Formula	Symmetry	System	Functional	Remark	Result
gas-phase reaction CH2CHCHCCCH2 → CH2CHCCCCH + H2	-	-	transition-state theory on r2SCAN-D4//PBE0-D3(BJ) with Lindemann falloff	the same calculation in ωB97M-V missed its lab check on main-group rates	log10 of the rate coefficient in s⁻¹ at 300 °C with N₂ as bath gas at 100 Pa -16.9
AlN(101̄0) surface carrying 4.3 adsorbed hydrogen atoms per nm², with no adsorbates beforehand	-	0.93 nm^2 surface supercell	RPBE//r2SCAN+rVV10	-	E_vac(modified) − E_vac(unmodified), each relative to the potential deep in the slab 0.42 eV
Rh	Fm3̄m, #225	A step (close-packed, with a square microfacet) on the (111) surface, no reconstruction, monolayer-high, from the (223) vicinal surface with 10.8 Å wide terraces	r2SCAN+rVV10 on rescaled PBEsol geometries	this method missed its lab check; run without spin, though a magnetic state lies lower	step energy per repeat unit along the edge 559 meV; step energy per unit length 208.5 meV/Å
amorphous InGaZnO4 of low density (4.75 g/cm³)	-	O atom (bonded to 2 Ga and 1 Zn at 1.81 to 1.98 Å), defect-free, quenched sample 4	r2SCAN	such values missed their lab check; a learned potential made the glass	¹⁷O quadrupolar coupling constant C_Q 4.26 MHz; quadrupolar asymmetry 0.66